First-principles data

Ba$_4$ZrPb$_3$O$_{12}$ (Im$\bar{3}$m, #229) by LDA → density 8.017 g/cm³, mean distance to the nearest neighbour 2.271 Å, lattice constant a 8.445 Å, mean distance from Zr to its 6 nearest neighbours 2.069 Å, mean distance from Pb to its 6 nearest neighbours 2.126 Å
Ta$_3$CN$_2$ (R32, #155) by r2SCAN → density 14.70 g/cm³, mean distance to the nearest neighbour 2.235 Å, lattice constant a 5.147 Å, lattice constant c 8.613 Å, mean distance from N to its 6 nearest neighbours 2.237 Å, mean distance from C to its 6 nearest neighbours 2.236 Å
ordered InAs$_{0.125}$P$_{0.375}$Sb$_{0.5}$ (P3m1, #156) by PBEsol → density 5.405 g/cm³, mean distance to the nearest neighbour 2.633 Å, lattice constant a 8.778 Å, lattice constant c 7.244 Å, mean distance from As to its 4 nearest neighbours 2.681 Å, mean distance from P to its 4 nearest neighbours 2.608 Å
GeCSi6 (R3) by r2SCAN → density 3.269 g/cm³, mean distance to the nearest neighbour 2.134 Å, lattice constant a 8.919 Å, lattice constant c 5.599 Å, mean distance from Ge to its 4 nearest neighbours 2.277 Å, mean distance from C to its 4 nearest neighbours 2.034 Å
CsRbLi$_4$I$_6$ (C2/m, #12) by PBE → density 3.736 g/cm³, mean distance to the nearest neighbour 3.000 Å, lattice constant a 7.920 Å, lattice constant b 14.73 Å, lattice constant c 7.918 Å, β of the conventional cell 104.2 °
Ta$_3$Nb$_2$Si$_4$C (Imm2, #44) by PBEsol → density 9.243 g/cm³, mean distance to the nearest neighbour 2.447 Å, lattice constant a 2.906 Å, lattice constant b 4.971 Å, lattice constant c 21.22 Å, mean distance from C to its 6 nearest neighbours 2.208 Å
Ti$_3$Co$_3$Si$_2$Ge (P$\bar{6}$, #174) by PBE → density 6.256 g/cm³, mean distance to the nearest neighbour 2.423 Å, lattice constant a 6.096 Å, lattice constant c 3.705 Å, mean distance from Ge to its 9 nearest neighbours 2.544 Å, mean distance from Si to its 9 nearest neighbours 2.468 Å
ordered Ge$_{0.5}$Sn$_2$Si$_{0.5}$N$_4$ (Pm, #6) by PBEsol → density 5.531 g/cm³, mean distance to the nearest neighbour 1.893 Å, lattice constant a 8.486 Å, lattice constant b 3.270 Å, lattice constant c 8.527 Å, β of the conventional cell 119.3 °
SrPbZrTiO$_6$ (Pm, #6) by PBE → density 6.314 g/cm³, mean distance to the nearest neighbour 2.062 Å, lattice constant b 4.055 Å, lattice constant c 8.070 Å, β of the conventional cell 90.06 °, mean distance from Pb to its 8 nearest neighbours 2.771 Å
KAu$_4$Ge$_2$ (I4/mcm, #140) by PBE → density 10.16 g/cm³, mean distance to the nearest neighbour 2.744 Å, lattice constant a 8.938 Å, lattice constant c 7.957 Å, mean distance from Ge to its 8 nearest neighbours 2.863 Å
ordered CaSe$_{0.75}$S$_{0.25}$ (Pm$\bar{3}$m, #221) by PBEsol → density 3.639 g/cm³, mean distance to the nearest neighbour 2.904 Å, lattice constant a 5.808 Å, mean distance from S to its 6 nearest neighbours 2.904 Å, mean distance from Se to its 6 nearest neighbours 2.904 Å
ordered Cs$_{0.25}$K$_{0.75}$Br (Im$\bar{3}$m, #229) by PBE → density 3.300 g/cm³, mean distance to the nearest neighbour 3.597 Å, lattice constant a 8.308 Å, mean distance from K to its 8 nearest neighbours 3.597 Å, mean distance from Cs to its 8 nearest neighbours 3.597 Å
L10 CuNi by PBE (remark: doubtful) → density 8.939 g/cm³, mean distance to the nearest neighbour 2.508 Å, mean distance from Ni to its 12 nearest neighbours 2.523 Å, mean distance from Cu to its 12 nearest neighbours 2.523 Å
Rb2CdI4 (I4/mmm) by PBEsol → density 4.229 g/cm³, mean distance to the nearest neighbour 3.121 Å, lattice constant a 5.897 Å, lattice constant c 17.86 Å, mean distance from I to its nearest neighbour 2.930 Å
Mn$_2$SO$_3$ (Pmc2$_1$, #26) by PBEsol → density 4.352 g/cm³, mean distance to the nearest neighbour 1.946 Å, lattice constant a 2.923 Å, lattice constant b 5.464 Å, lattice constant c 9.076 Å, mean distance from O to its 3 nearest neighbours 1.911 Å
SnSi$_5$ (Pm, #6) by PBEsol → density 3.241 g/cm³, mean distance to the nearest neighbour 2.388 Å, lattice constant a 6.883 Å, lattice constant b 3.966 Å, lattice constant c 9.728 Å, β of the conventional cell 90.21 °